GaAs (F-43m) with a substitutional magnesium concentration of 1.4×10²¹ cm⁻³ (6.25% of the gallium sublattice), periodic array of neutral dopants, at the undoped r2SCAN lattice, no spin-orbit coupling
functional: LAK on r²SCAN geometries
remark: the same calculation in HSE06 missed its lab check
theoretical bandgap shift of the undoped host with the same number of holes and a uniform compensating background: 0.001 eV
optical gap widening in a charged cell of the undoped host with as many holes and a uniform negative background: 0.626 eV
hole optical effective mass (undoped host, same hole concentration, jellium background): 0.456 m₀
unscreened plasma energy of the undoped host at the same hole concentration with a jellium background: 2.04 eV

In2O3 (Ia-3) with Sn on 1.56% of the In sites (4.8×10²⁰ cm⁻³), periodic array of neutral dopants, site beside 6 O, at the undoped r2SCAN lattice, site symmetry -3, no spin-orbit coupling
functional: r2SCAN meta-GGA
remark: the same calculation in HSE06 missed its lab check; another form is close in energy, and other methods may prefer it
theoretical bandgap shift of the undoped host with the same number of added electrons and a uniform compensating background: -0.009 eV
optical gap widening in a charged cell of the undoped host with as many extra electrons and a uniform positive background: 0.846 eV
Drude effective mass of the pure host with as many conduction electrons on a homogeneous positive background: 0.329 m₀
unscreened plasma energy Ep of the undoped host with an equal conduction-electron density on a uniform positive background: 1.41 eV

Si3Ge (space group P-4m2) with substitutional P occupying 2.08% of the Ge sublattice (2.5×10²⁰ atoms/cm³), ordered alloy, periodic array of neutral dopants, at the undoped r2SCAN lattice, no spin-orbit coupling
functional: TASK on r²SCAN geometries
remark: the same calculation in HSE06 missed its lab check
theoretical bandgap shift of the undoped host with the same number of added electrons and a uniform compensating background: -0.010 eV

In2O3 in the Ia-3 structure with 3.12% substitution of In by Hf (9.5×10²⁰ cm⁻³), periodic array of neutral dopants, site beside 6 O, at the undoped r2SCAN lattice, site symmetry 2, no spin-orbit coupling
functional: HSE06 on r²SCAN geometries
remark: this method missed its lab check; another form is close in energy, and other methods may prefer it
theoretical bandgap shift of the undoped host with the same number of added electrons and a uniform compensating background: -0.108 eV
optical gap widening in a charged cell of the undoped host with as many extra electrons and a uniform positive background: 1.134 eV
Drude effective mass of the pure host with as many conduction electrons on a homogeneous positive background: 0.368 m₀
unscreened plasma energy Ep of the undoped host with an equal conduction-electron density on a uniform positive background: 1.89 eV

Si-doped GaAs (F-43m, 8.1×10²⁰ cm⁻³, 3.7% of As sites substituted), periodic array of neutral dopants, at the undoped r2SCAN lattice, no spin-orbit coupling
functional: r2SCAN meta-GGA
remark: the same calculation in HSE06 missed its lab check
theoretical bandgap shift of the undoped host with the same number of holes and a uniform compensating background: 0.007 eV
optical gap widening in a charged cell of the undoped host with as many holes and a uniform negative background: 0.477 eV
hole optical effective mass (undoped host, same hole concentration, jellium background): 0.415 m₀
unscreened plasma energy of the undoped host at the same hole concentration with a jellium background: 1.64 eV

SiGe (F-43m) with P on 1.56% of the Si sites (3.7×10²⁰ cm⁻³), ordered alloy, periodic array of neutral dopants, at the undoped r2SCAN lattice, no spin-orbit coupling
functional: TASK on r²SCAN geometries
remark: the same calculation in HSE06 missed its lab check
theoretical bandgap shift of the undoped host with the same number of added electrons and a uniform compensating background: -0.013 eV
Drude effective mass of the pure host with as many conduction electrons on a homogeneous positive background: 0.322 m₀
unscreened plasma energy Ep of the undoped host with an equal conduction-electron density on a uniform positive background: 1.25 eV

Fd-3m Si_(1−x)As_x with x = 0.781% (3.9×10²⁰ substitutional As atoms per cm³), periodic array of neutral dopants, at the undoped r2SCAN lattice, no spin-orbit coupling
functional: HSE06 on r²SCAN geometries
remark: this method missed its lab check
theoretical bandgap shift of the undoped host with the same number of added electrons and a uniform compensating background: -0.014 eV
Drude effective mass of the pure host with as many conduction electrons on a homogeneous positive background: 0.332 m₀
unscreened plasma energy Ep of the undoped host with an equal conduction-electron density on a uniform positive background: 1.27 eV

SnO2 (P42/mnm) with Sb on 3.12% of the Sn sites (8.6×10²⁰ cm⁻³), periodic array of neutral dopants, at the undoped r2SCAN lattice, no spin-orbit coupling
functional: r2SCAN meta-GGA
remark: the same calculation in HSE06 missed its lab check
theoretical bandgap shift of the undoped host with the same number of added electrons and a uniform compensating background: -0.005 eV
optical gap widening in a charged cell of the undoped host with as many extra electrons and a uniform positive background: 1.276 eV
Drude effective mass of the pure host with as many conduction electrons on a homogeneous positive background: 0.376 m₀
unscreened plasma energy Ep of the undoped host with an equal conduction-electron density on a uniform positive background: 1.78 eV

GaAs (F-43m) with Ge on 3.7% of the As sites (8.1×10²⁰ cm⁻³), periodic array of neutral dopants, at the undoped r2SCAN lattice, no spin-orbit coupling
functional: TASK on r²SCAN geometries
remark: the same calculation in HSE06 missed its lab check
theoretical bandgap shift of the undoped host with the same number of holes and a uniform compensating background: 0.009 eV
optical gap widening in a charged cell of the undoped host with as many holes and a uniform negative background: 0.473 eV
hole optical effective mass (undoped host, same hole concentration, jellium background): 0.406 m₀
unscreened plasma energy of the undoped host at the same hole concentration with a jellium background: 1.66 eV

SiGe (F-43m) with Bi on 3.7% of the Ge sites (8.7×10²⁰ cm⁻³), ordered alloy, periodic array of neutral dopants, at the undoped r2SCAN lattice, no spin-orbit coupling
functional: HSE06 on r²SCAN geometries
remark: this method missed its lab check
theoretical bandgap shift of the undoped host with the same number of added electrons and a uniform compensating background: -0.036 eV
Drude effective mass of the pure host with as many conduction electrons on a homogeneous positive background: 0.361 m₀
unscreened plasma energy Ep of the undoped host with an equal conduction-electron density on a uniform positive background: 1.82 eV

2H-WS2 (P63/mmc) with Nb on 2% of the W sites (3.7×10²⁰ cm⁻³), bulk layered crystal, periodic array of neutral dopants, at the undoped r2SCAN+rVV10 lattice, no spin-orbit coupling
functional: TASK on r²SCAN+rVV10 geometries
remark: the same calculation in HSE06 missed its lab check
theoretical bandgap shift of the undoped host with the same number of holes and a uniform compensating background: 0.003 eV
hole optical effective mass (undoped host, same hole concentration, jellium background): 0.686 m₀
unscreened plasma energy of the undoped host at the same hole concentration with a jellium background: 0.859 eV

Bi-doped SiGe (F-43m, 3.7×10²⁰ cm⁻³, 1.56% of Si sites substituted), ordered alloy, periodic array of neutral dopants, at the undoped r2SCAN lattice, no spin-orbit coupling
functional: HSE06 on r²SCAN geometries
remark: this method missed its lab check
theoretical bandgap shift of the undoped host with the same number of added electrons and a uniform compensating background: -0.015 eV
Drude effective mass of the pure host with as many conduction electrons on a homogeneous positive background: 0.324 m₀
unscreened plasma energy Ep of the undoped host with an equal conduction-electron density on a uniform positive background: 1.25 eV

As-doped Si3Ge (P-4m2, 3.12% of Ge sites substituted, 3.8×10²⁰ cm⁻³), ordered alloy, periodic array of neutral dopants, at the undoped r2SCAN lattice, no spin-orbit coupling
functional: HSE06 on r²SCAN geometries
remark: this method missed its lab check
theoretical bandgap shift of the undoped host with the same number of added electrons and a uniform compensating background: -0.017 eV

β-Ga2O3 (C2/m) with Ge on 2.5% of the Ga sites (9.5×10²⁰ cm⁻³), periodic array of neutral dopants, site beside 4 O, at the undoped r2SCAN lattice, site symmetry m, no spin-orbit coupling
functional: HSE06 on r²SCAN geometries
remark: this method missed its lab check; another form is close in energy, and other methods may prefer it
theoretical bandgap shift of the undoped host with the same number of added electrons and a uniform compensating background: -0.108 eV
optical gap widening in a charged cell of the undoped host with as many extra electrons and a uniform positive background: 0.978 eV
Drude effective mass of the pure host with as many conduction electrons on a homogeneous positive background: 0.404 m₀
unscreened plasma energy Ep of the undoped host with an equal conduction-electron density on a uniform positive background: 1.80 eV

ZnO (space group P63mc) doped with 2.6×10²¹ cm⁻³ Y (6.25% of the Zn sublattice), periodic array of neutral dopants, at the undoped r2SCAN lattice, no spin-orbit coupling
functional: r2SCAN meta-GGA
remark: the same calculation in HSE06 missed its lab check
theoretical bandgap shift of the undoped host with the same number of added electrons and a uniform compensating background: -0.057 eV
optical gap widening in a charged cell of the undoped host with as many extra electrons and a uniform positive background: 1.958 eV
Drude effective mass of the pure host with as many conduction electrons on a homogeneous positive background: 0.583 m₀
unscreened plasma energy Ep of the undoped host with an equal conduction-electron density on a uniform positive background: 2.50 eV

As-doped Ge (Fd-3m, 3.12 at.% substitutional As, 1.4×10²¹ cm⁻³), periodic array of neutral dopants, at the undoped r2SCAN lattice, no spin-orbit coupling, conduction band edge taken at L
functional: r2SCAN meta-GGA
remark: the same calculation in HSE06 missed its lab check; the band edge that is followed isn't the host's outermost in this method
theoretical bandgap shift of the undoped host with the same number of added electrons and a uniform compensating background: -0.012 eV

nitrogen-doped 4H-SiC (P6_3mc) containing 3.0×10²¹ cm⁻³ of substitutional N_C (6.25% of that sublattice), periodic array of neutral dopants, site beside 4 Si (quasi-cubic), at the undoped r2SCAN lattice, site symmetry 3m, no spin-orbit coupling
functional: TASK on r²SCAN geometries
remark: the same calculation in HSE06 missed its lab check; another form is close in energy, and other methods may prefer it
theoretical bandgap shift of the undoped host with the same number of added electrons and a uniform compensating background: -0.077 eV
Drude effective mass of the pure host with as many conduction electrons on a homogeneous positive background: 0.489 m₀
unscreened plasma energy Ep of the undoped host with an equal conduction-electron density on a uniform positive background: 2.92 eV

Sn-doped InAs (F-43m, 6.6×10²⁰ cm⁻³, 3.7% of In sites substituted), periodic array of neutral dopants, at the undoped r2SCAN+rVV10 lattice, no spin-orbit coupling
functional: r2SCAN meta-GGA
remark: the same calculation in HSE06 missed its lab check
theoretical bandgap shift of the undoped host with the same number of added electrons and a uniform compensating background: -0.009 eV

V-doped 2H-WSe2 (P63/mmc) with 2% of W sites substituted (3.2×10²⁰ cm⁻³), bulk layered crystal, periodic array of neutral dopants, at the undoped r2SCAN+rVV10 lattice, no spin-orbit coupling
functional: r²SCAN on r²SCAN+rVV10 geometries
remark: the same calculation in HSE06 missed its lab check
theoretical bandgap shift of the undoped host with the same number of holes and a uniform compensating background: 0.005 eV

B-doped SiGe (F-43m, 3.7×10²⁰ cm⁻³, 1.56% of Ge sites substituted), ordered alloy, periodic array of neutral dopants, at the undoped r2SCAN lattice, no spin-orbit coupling
functional: r2SCAN meta-GGA
remark: the same calculation in HSE06 missed its lab check
theoretical bandgap shift of the undoped host with the same number of holes and a uniform compensating background: 0.008 eV
hole optical effective mass (undoped host, same hole concentration, jellium background): 0.299 m₀
unscreened plasma energy of the undoped host at the same hole concentration with a jellium background: 1.30 eV

SiGe (F-43m) with a substitutional aluminum concentration of 1.5×10²¹ cm⁻³ (6.25% of the germanium sublattice), ordered alloy, periodic array of neutral dopants, at the undoped r2SCAN lattice, no spin-orbit coupling
functional: LAK on r²SCAN geometries
remark: the same calculation in HSE06 missed its lab check
theoretical bandgap shift of the undoped host with the same number of holes and a uniform compensating background: 0.030 eV
hole optical effective mass (undoped host, same hole concentration, jellium background): 0.365 m₀
unscreened plasma energy of the undoped host at the same hole concentration with a jellium background: 2.35 eV

Fd-3m Ge_(1−x)Bi_x with x = 0.781% (3.4×10²⁰ substitutional Bi atoms per cm³), periodic array of neutral dopants, at the undoped r2SCAN lattice, no spin-orbit coupling, conduction band edge taken at L
functional: TASK on r²SCAN geometries
remark: the same calculation in HSE06 missed its lab check; the band edge that is followed isn't the host's outermost in this method
theoretical bandgap shift of the undoped host with the same number of added electrons and a uniform compensating background: -0.006 eV

Ta-doped 2H-MoTe2 (P63/mmc) with 3.12% of Mo sites substituted (4.1×10²⁰ cm⁻³), bulk layered crystal, periodic array of neutral dopants, at the undoped r2SCAN+rVV10 lattice, no spin-orbit coupling
functional: LAK on r²SCAN+rVV10 geometries
remark: the same calculation in HSE06 missed its lab check
theoretical bandgap shift of the undoped host with the same number of holes and a uniform compensating background: 0.000 eV

In2O3 (space group Ia-3) with 4.17% of the O atoms replaced by H (1.9×10²¹ cm⁻³), periodic array of neutral dopants, at the undoped r2SCAN lattice, no spin-orbit coupling
functional: TASK on r²SCAN geometries
remark: the same calculation in HSE06 missed its lab check
theoretical bandgap shift of the undoped host with the same number of added electrons and a uniform compensating background: -0.098 eV
optical gap widening in a charged cell of the undoped host with as many extra electrons and a uniform positive background: 1.543 eV
Drude effective mass of the pure host with as many conduction electrons on a homogeneous positive background: 0.458 m₀
unscreened plasma energy Ep of the undoped host with an equal conduction-electron density on a uniform positive background: 2.40 eV